Relaxed structures from a DFT study of the gas-phase oxidative addition Ir(Me-amd)(CO) + CH3CH2I → Ir(Me-amd)(C2H5)I(CO); Me-amd: N,N'-dimethylacetamidinate

They can include metastable forms and fragments. Learned potentials proposed many of the starting structures.

A free molecule (7 C, 14 H, 1 I, 1 Ir, 2 N and 1 O atoms, singlet), relaxed in ωB97X-D3(BJ):
26
pbc="F F F"
Ir 1.495 0.514 -0.178
C 0.354 1.471 -1.594
H -0.228 2.253 -1.081
H 1.037 1.954 -2.308
C -0.561 0.497 -2.319
H 0.009 -0.331 -2.767
H -1.323 0.072 -1.649
H -1.085 1.025 -3.135
C 0.283 -2.537 -0.53
H -0.589 -2.633 -1.203
H 1.189 -2.714 -1.126
H 0.222 -3.327 0.238
N 0.373 -1.217 0.045
C -0.432 -0.695 0.962
C -1.493 -1.429 1.728
H -2.41 -0.826 1.791
H -1.148 -1.629 2.755
H -1.731 -2.387 1.249
N -0.137 0.591 1.1
C -0.554 1.455 2.174
H -0.63 2.489 1.806
H -1.542 1.164 2.568
H 0.166 1.448 3.013
C 2.413 2.11 0.027
O 2.972 3.097 0.18
I 3.35 -0.414 -1.745

The reactants' complex (7 C, 14 H, 1 I, 1 Ir, 2 N and 1 O atoms, singlet), relaxed in ωB97X-D3(BJ):
26
pbc="F F F"
Ir 0.754 0.737 0.901
C -0.368 -2.194 -0.277
H 0.439 -2.943 -0.169
H -1.018 -2.286 0.606
H -0.972 -2.471 -1.16
N 0.126 -0.843 -0.355
C 0.893 -0.403 -1.349
C 1.204 -1.19 -2.588
H 1.886 -2.019 -2.337
H 1.679 -0.572 -3.36
H 0.284 -1.631 -2.999
N 1.355 0.803 -1.05
C 2.343 1.558 -1.775
H 3.371 1.302 -1.462
H 2.192 2.63 -1.578
H 2.264 1.404 -2.864
C 1.47 2.252 1.614
O 1.931 3.223 2.045
C -2.929 0.06 1.629
H -3.019 -1.033 1.728
H -2.324 0.279 0.736
H -3.939 0.476 1.48
C -2.3 0.676 2.865
H -2.819 0.408 3.796
H -2.217 1.767 2.796
I -0.288 0.008 3.127
